Computed values

Compound	Case	Method	Remark	Result
a-Al2O3 with an OH site density of 7.2 sites/nm²	bis(cyclopentadienyl)dihydridomolybdenum adsorbed on a full inhibitor layer of acetic acid (bound by AcOH + OH* → C2H3O2* + H2O; 5.4 per nm²), less one molecule per cell,, 1.11 nm² cell	transition-state theory on ωB97M-V//r²SCAN+rVV10	not checked against measurements; one patch of a glass that a learned potential made; the reference layer relaxed to a lower form; the slab has a lower form; with estimated vibrations	Arrhenius activation energy of molecular desorption (250 °C) 0.82 eV; log10 of the rate constant of molecular desorption in s⁻¹ (150 °C) 7.3; log10 of the rate constant of molecular desorption in s⁻¹ (250 °C) 9.2; log10 of the rate constant of molecular desorption in s⁻¹ (350 °C) 10.4
amorphous SiO2 with 4.1 OH per nm²	dicarbonyl(cyclopentadienyl)cobalt adsorbed, 1.45 nm² cell	transition-state theory on optB88-vdW//r²SCAN+rVV10	not checked against measurements; one patch of a glass that a learned potential made; the slab has a lower form	Arrhenius activation energy of molecular desorption (250 °C) 1.01 eV; log10 of the rate constant of molecular desorption in s⁻¹ (150 °C) 5.5; log10 of the rate constant of molecular desorption in s⁻¹ (250 °C) 7.8; log10 of the rate constant of molecular desorption in s⁻¹ (350 °C) 9.3; log10 of the rate constant of molecular desorption in s⁻¹ (450 °C) 10.4
a-TiO2 with an OH site density of 4.1 sites/nm²	tricarbonyl(cycloheptatriene)molybdenum adsorbed, 1.46 nm² cell	transition-state theory on HSE06-D3(BJ)//r²SCAN+rVV10	not checked against measurements; one patch of a glass that a learned potential made	Arrhenius activation energy of molecular desorption (250 °C) 1.14 eV; log10 of the rate constant of molecular desorption in s⁻¹ (150 °C) 4.8; log10 of the rate constant of molecular desorption in s⁻¹ (250 °C) 7.4; log10 of the rate constant of molecular desorption in s⁻¹ (350 °C) 9.2; log10 of the rate constant of molecular desorption in s⁻¹ (450 °C) 10.4
a-HfO2 with an OH site density of 6.7 sites/nm²	H2O adsorbed on a full inhibitor layer of methoxytrimethylsilane (bound by SiMe3(OMe) + H* → SiC3H9* + CH4O; 2.5 per nm²), 1.19 nm² cell	transition-state theory on HSE06-D3(BJ)//r²SCAN+rVV10	r2SCAN+rVV10 missed its lab check on layers' densities and losses; one patch of a glass that a learned potential made	Arrhenius activation energy of molecular desorption (250 °C) 0.78 eV; log10 of the rate constant of molecular desorption in s⁻¹ (150 °C) 7.3; log10 of the rate constant of molecular desorption in s⁻¹ (250 °C) 9.1; log10 of the rate constant of molecular desorption in s⁻¹ (350 °C) 10.2; log10 of the rate constant of molecular desorption in s⁻¹ (450 °C) 11.1
bare TiN(100) surface	HfCl4 adsorbed on a full inhibitor layer of aniline (bound by aniline → C6H6N* + ½ H2; 4.5 per nm²), less one molecule per cell,, 1.78 nm² cell	transition-state theory on optB88-vdW//r²SCAN+rVV10	not checked against measurements; with estimated vibrations	Arrhenius activation energy of molecular desorption (250 °C) 0.63 eV; log10 of the rate constant of molecular desorption in s⁻¹ (150 °C) 9.4; log10 of the rate constant of molecular desorption in s⁻¹ (250 °C) 10.8; log10 of the rate constant of molecular desorption in s⁻¹ (350 °C) 11.8
hydroxylated m-ZrO2(-111) with 4.5 bridging OH/nm²	ethanol adsorbed, 1.33 nm² cell	transition-state theory on HSE06-D3(BJ)//r²SCAN+rVV10	not checked against measurements; includes a rearrangement of the surface	Arrhenius activation energy of molecular desorption (250 °C) 1.37 eV; log10 of the rate constant of molecular desorption in s⁻¹ (150 °C) 0.8; log10 of the rate constant of molecular desorption in s⁻¹ (250 °C) 4.0; log10 of the rate constant of molecular desorption in s⁻¹ (350 °C) 6.1; log10 of the rate constant of molecular desorption in s⁻¹ (450 °C) 7.6
bare Cu(111)	MoCl5 adsorbed on a full inhibitor layer of butylphosphonic acid (bound by BuPO3H2 → PC4H10O3* + ½ H2; 5.4 per nm²), less one molecule per cell,, 1.48 nm² cell	transition-state theory on rev-vdW-DF2//r²SCAN+rVV10	not checked against measurements; each molecule is taken to wait as the bound ion; the adsorbed precursor is ionized, so this holds only at about one per cell; the reference layer relaxed to a lower form; with estimated vibrations	Arrhenius activation energy of molecular desorption (400 °C) 0.77 eV; log10 of the rate constant of molecular desorption in s⁻¹ (250 °C) 9.4; log10 of the rate constant of molecular desorption in s⁻¹ (400 °C) 11.1; log10 of the rate constant of molecular desorption in s⁻¹ (550 °C) 12.1
Mo(110) (clean surface)	MoO2Cl2 adsorbed on a full inhibitor layer of bis(dimethylamino)dimethylsilane (bound by SiMe2(NMe2)2 → SiC6H17N2* + ½ H2; 2.0 per nm²), 1.54 nm² cell	transition-state theory on rev-vdW-DF2//r²SCAN+rVV10	not checked against measurements; the adsorbed precursor is ionized, so this holds only at about one per cell; with estimated vibrations	Arrhenius activation energy of molecular desorption (400 °C) 1.01 eV; log10 of the rate constant of molecular desorption in s⁻¹ (250 °C) 6.6; log10 of the rate constant of molecular desorption in s⁻¹ (400 °C) 8.8; log10 of the rate constant of molecular desorption in s⁻¹ (550 °C) 10.2